AlSc3Si2 (space group Immm), shear strain of +3.38% between the [100] and [010] directions
functional: SevenNet-0 (machine-learned potential)
strain-induced change in total energy: 3.504 meV atom⁻¹
shear stress σs: 1.791 GPa

Ga4S5Se3 (space group P1), biaxial ε∥ = -1.2%, (001) plane
functional: DFT (LDA)
strain-induced change in total energy: 1.472 meV atom⁻¹
mean in-plane stress (negative in compression): -0.904 GPa

cubic double perovskite AlNbO6Sr2, biaxially strained by +1% in the (110) plane, cell otherwise fixed
functional: DFT (r2SCAN)
strain-induced change in total energy: 3.230 meV atom⁻¹
mean in-plane stress (negative in compression): 4.281 GPa

Ga3InP3Sb (space group P3m1), biaxial ε∥ = -1.6%, (11-20) plane
functional: PET-OMat-S (machine-learned potential)
strain-induced change in total energy: 4.795 meV atom⁻¹
mean in-plane stress (negative in compression): -1.970 GPa